DFT results

Within PBEsol+D3(BJ), CsH2N [P21/m] (remark: doubtful: it includes the strain energy of another functional's geometry) is found to have an E_form of -0.45 eV atom⁻¹. In the lab, CsH2N (P4/nmm) shows a formation enthalpy of -0.3068 eV/atom (single crystal, 298 K).
Within DFT-LDA, ClINb2Se8 [P1] (remark: doubtful: it includes the strain energy of another functional's geometry) is found to have an E_form of -0.61 eV atom⁻¹.
Within GGA-PBEsol, Pd4NiCuSn2 [Pmmm] is found to have an E_form of -0.40 eV atom⁻¹.
Cl7IMo2O2 [P1] was studied in rev-vdW-DF2, where its E_form equals -1.21 eV atom⁻¹.
Within SevenNet-l3i5 (machine-learned potential), a freestanding sheet of Cl2O2Pb2Sr [C2/m] (1 layer thick) (remark: doubtful: it includes the strain energy of another functional's geometry) is found to have an E_form of -1.70 eV atom⁻¹.
Within r²SCAN, HfSe6TiV [Cm] (remark: doubtful: it includes the strain energy of another functional's geometry) is found to have an E_form of -1.19 eV atom⁻¹.
Cd2Hg2S5Zn [Cm] was studied in HSE, where its E_form equals -0.56 eV atom⁻¹.
Co2Fe2NiPt [P-3m1] was studied in r²SCAN, where its E_form equals -0.17 eV atom⁻¹.
Al6Ir2Nb3Ta [P3m1] was studied in PET-OMat-S (machine-learned potential), where its E_form equals -0.59 eV atom⁻¹.
Within r²SCAN, Au2Mg4Ni [R-3m] is found to have an E_form of -0.42 eV atom⁻¹.
Zr8Au4ZnHg3 [Immm] was studied in GGA-PBEsol, where its E_form equals -0.41 eV atom⁻¹.
Within PET-OMAD-S (machine-learned potential), Ag2LiPSe4 [I-42m] is found to have an E_form of -0.29 eV atom⁻¹.
HfOZr2 [C2] was studied in r²SCAN, where its E_form equals -1.53 eV atom⁻¹.
Within GGA-PBEsol, In2Ga2S5Se [C2] is found to have an E_form of -0.53 eV atom⁻¹.
AlLa2Si [P21/m] was studied in OFR2 (remark: doubtful: it includes the strain energy of another functional's geometry), where its E_form equals -0.64 eV atom⁻¹.
Ag2Mg4Sr [P42/mnm] was studied in PET-MAD-S 1.6 (machine-learned potential), where its E_form equals -0.21 eV atom⁻¹.
LiLa2NbO6 [P21/c] was studied in SevenNet-l3i5+D3(BJ) (machine-learned potential), where its E_form equals -3.10 eV atom⁻¹.
Co5Pd3 [P3m1] was studied in r²SCAN, where its E_form equals 0.04 eV atom⁻¹.
Within optB88-vdW, Ir3V2Zn [P4/mmm] (remark: doubtful: it includes the strain energy of another functional's geometry) is found to have an E_form of -0.41 eV atom⁻¹.
Pt8S7Se [P1] was studied in SCAN (remark: doubtful: it includes the strain energy of another functional's geometry), where its E_form equals -0.52 eV atom⁻¹.
Within DFT-LDA, Nb2S3Se3Ta2 [Pm] (remark: doubtful: it includes the strain energy of another functional's geometry) is found to have an E_form of -1.05 eV atom⁻¹.
Within r2SCAN-L, InPt5 [Cmmm] (remark: doubtful: it includes the strain energy of another functional's geometry) is found to have an E_form of -0.26 eV atom⁻¹.
Within MACE-MPA-0 (machine-learned potential), BaSrIr2O6 [P3m1] is found to have an E_form of -1.72 eV atom⁻¹.
A15 Cr3Pt [Pm-3n] was studied in DFT-LDA (remark: doubtful: it includes the strain energy of another functional's geometry), where its E_form equals -0.02 eV atom⁻¹.
BiNbZr3 [C2/m] was studied in HSE (remark: doubtful: it includes the strain energy of another functional's geometry), where its E_form equals -0.19 eV atom⁻¹.
Within PET-OMAD-S (machine-learned potential), GaIrZn [P-62m] is found to have an E_form of -0.31 eV atom⁻¹.
Within r²SCAN, Ti4Ru [R-3m] is found to have an E_form of -0.36 eV atom⁻¹.
L21 AlPd2Ti was studied in SOGGA (remark: doubtful: it includes the strain energy of another functional's geometry), where its E_form equals -0.76 eV atom⁻¹.
Within HSE, SrNiTeO6 [P312] is found to have an E_form of -1.49 eV atom⁻¹.
Se3TeZr2 [Cm] was studied in r2SCAN+D3(BJ), where its E_form equals -1.44 eV atom⁻¹.
La2CuAuIn6 [Amm2] was studied in BEEF-vdW, where its E_form equals -0.37 eV atom⁻¹.
Within r²SCAN, Cd4Ge4As7P [R3m] (remark: doubtful: it includes the strain energy of another functional's geometry) is found to have an E_form of -0.03 eV atom⁻¹.